First-principles data

Within rev-vdW-DF2, TePBr (space group P3m1) (remark: without LO-TO splitting) is found to have a highest-frequency Γ mode without LO–TO splitting of 325 cm-1.
Within hybrid DFT (HSE06), hexagonal AuPtCa2P2 (space group P-6m2, no. 187) is found to have a ΔHf of -1.1 eV atom⁻¹.
hexagonal CaSrNBr (space group P6_3mc, no. 186) was studied in DFT (r2SCAN), where its D_calc equals 4.109 g/cc, its average nearest-neighbor distance equals 2.674 Å, its cell parameter a equals 3.809 Å, its length of lattice vector c equals 14.25 Å and its mean bond length between the Br site and its 6 nearest neighbours equals 3.174 Å.
tetragonal GaPdZr2 (space group P4/mmm, no. 123) was studied in rev-vdW-DF2, where its mean atomic volume equals 18 Å³ per atom.